ordered Ga0.5Al1.5S3 (R3) | RPBE | conduction-band effective mass: 0.71 m_0
ordered MgS0.75Te0.25 (Pm), +1.5% uniaxial strain parallel to [010] | PBEsol | conduction-band effective mass: 0.23 m_0